1. a-In–Ga–Zn–O with cation ratio In:Ga:Zn = 2:3:1, O atom (bonded to 4 In; 3.49 Å from the defect) at interstitial H (charge -1; as H on metal; nearest metals In at 1.8 Å, In at 2.1 Å, Ga at 2.7 Å, Ga at 2.8 Å and In at 3.2 Å): HSE06 on r2SCAN geometries (remark: such values missed their lab check; a learned potential made the glass; the structure isn't a minimum in HSE06; usually not the lowest form at this charge; includes a lasting rearrangement of the glass; the sign means little, as η is near 1) C_Q(¹⁷O) 1.94 MHz
2. a-InGaO (In:Ga = 1:5), O atom (bonded to 2 In and 1 Ga at 1.84 to 2.06 Å), defect-free, quenched sample 4: r2SCAN with semicore states (remark: such values missed their lab check; a learned potential made the glass) C_Q(¹⁷O) 5.05 MHz
3. amorphous In-Ga-Zn oxide (In:Ga:Zn = 1:4:1), O atom (bonded to 3 Ga and 1 Zn; to 2 Ga and 1 Zn without the defect; 2.30 Å from the defect) at an O vacancy holding one H (charge -1; as H on metal; the missing O was bonded to 1 In and 2 Ga; nearest metals In at 1.8 Å, Ga at 1.8 Å, Ga at 2.4 Å, Ga at 3.2 Å and Ga at 3.3 Å): r²SCAN (remark: such values missed their lab check; a learned potential made the glass; metals trap two of the electrons, and in HSE06 such forms are almost never as stable as charge +1) C_Q(¹⁷O) -3.08 MHz, electric field gradient asymmetry parameter 0.36
4. a-InZnO (In:Zn = 2:1), O atom (bonded to 2 In and 2 Zn; 2.57 Å from the defect) at an O vacancy holding two H (charge +2; as one H on metal and a hydroxyl; the missing O was bonded to 4 In; nearest metals In at 2.1 Å, In at 2.3 Å, In at 2.3 Å, In at 2.7 Å and Zn at 3.7 Å): LAK on r2SCAN geometries (remark: such values missed their lab check; a learned potential made the glass) C_Q(¹⁷O) 3.32 MHz
5. a-In–Ga–Zn–O with cation ratio In:Ga:Zn = 1:3:2, O atom (bonded to 1 Ga and 3 Zn; 3.38 Å from the defect) at interstitial H (charge -1; as H on metal; nearest metals Zn at 1.6 Å, Ga at 1.9 Å, Ga at 2.7 Å, Zn at 2.7 Å and Zn at 3.6 Å): LAK on r2SCAN geometries (remark: such values missed their lab check; a learned potential made the glass; usually not the lowest form at this charge) C_Q(¹⁷O) -1.89 MHz
6. amorphous In-Ga-Zn oxide (In:Ga:Zn = 1:2:1), O atom (bonded to 1 In, 1 Ga and 2 Zn; 3.60 Å from the defect) at an O vacancy with one H 2.3 Å away (charge -1; as H on metal; the missing O was bonded to 1 In, 2 Ga and 1 Zn; the metals nearest to the vacant site are Ga at 1.6 Å, In at 1.7 Å, Ga at 2.5 Å, Zn at 2.6 Å and In at 3.7 Å): LAK on r2SCAN geometries (remark: such values missed their lab check; a learned potential made the glass; metals trap two of the electrons, and in HSE06 such forms are almost never as stable as charge +1) C_Q(¹⁷O) 1.42 MHz
7. a-InZnO (In:Zn = 1:5), O atom (neighbours Zn at 2.07 Å (which has 4 O), In at 2.11 Å (4 O), In at 2.12 Å (4 O), Zn at 2.23 Å (4 O); 2.32 Å from the defect) at an O vacancy (charge +2; the missing O was bonded to 3 In and 1 Zn; nearest metals In at 2.3 Å, In at 2.4 Å, In at 2.7 Å, Zn at 2.8 Å and Zn at 3.2 Å): HSE06 on r2SCAN geometries (remark: such values missed their lab check; a learned potential made the glass) C_Q(¹⁷O) 4.84 MHz, electric field gradient asymmetry parameter 0.25
8. a-In–Ga–Zn–O with cation ratio In:Ga:Zn = 1:3:6, O atom (bonded to 2 Ga and 1 Zn at 1.84 to 2.01 Å), defect-free, quenched sample 8: r2SCAN with semicore states (remark: such values missed their lab check; a learned potential made the glass) C_Q(¹⁷O) 5.16 MHz